DFT results

Within r2SCAN+D3, infinite-layer LaNiO2 is found to have a spin moment per Ni atom of 0.96 μB.